Computed values

[GGA-PBEsol] KSSbTe (P21/m): average bond length from Sb to its 6 closest atoms = 2.926 angstrom
[HSE] BiBr2SbSr4 (P21/m), SL with (m, n) = (2, 2): average bond length from Sb to its 6 closest atoms = 3.244 angstrom, average bond length from Bi to its 6 closest atoms = 3.282 angstrom
[GGA-PBEsol] SbSeTe (C2/m): average bond length from Sb to its 6 closest atoms = 3.010 angstrom